{"formula": "[Sc(SO4)(OH)(H2O)5] dissolved in water", "case": "pentagonal bipyramidal, singlet, ligand bound by 1 sulfuryl O; ligand, in any protonation state: sulfate", "xc": "ωB97M-V/SMD//B3LYP-D4 with no outer waters", "Wiberg bond order from Sc to the ligand's sulfuryl O": 0.43, "Wiberg index for the scandium–hydroxide bond": 0.83, "lowest Sc–H2O bond order (Wiberg)": 0.27, "maximum Sc–OH₂ Wiberg bond index": 0.33}